Simulation summary

Formula; System; Method; Remark; Core-level Se 3d5/2 binding energy (from the vacuum level of the adsorbate-free surface, calibrated to one measured line) [eV]
clean m-ZrO₂(1̄11); "Se atom (in HSe; bonded to H, and to 2 Zr of the surface) of reacted H2Se (split into HSe (on Zr) and H (on O)), adsorption density 0.75 nm⁻²"; r2SCAN ΔSCF on r2SCAN+rVV10 geometries; "its lab check passed, but had no case like this; its calibration, in a metal, may not carry over; other products may be lower"; 59.25